1. Mo(110)/w-AlN(0001)/Mo(110) capacitor in short circuit, 8 cation layers, mismatch taken up by straining the bcc Mo, abrupt interfaces, no domain walls: r2SCAN+rVV10 (remark: not checked against measurements) fraction of the bulk out-of-plane polarization retained at the center of the film 101 %
2. a shorted capacitor of tetragonal (P4mm) PbTiO3 (001) between RuO2-ended SrRuO3(001) electrodes, 17 cation planes thick, ending in PbO, cubic perovskite SrRuO3 strained to fit the film, abrupt single-domain model, with Sr in place of all the outermost cations at its top interface, polarized away from the top interface: r2SCAN+rVV10 (remark: not checked against measurements; a band edge is near the Fermi level in r2SCAN+rVV10, so carriers may spill into the film) fraction of the bulk out-of-plane polarization retained at the center of the film 59 %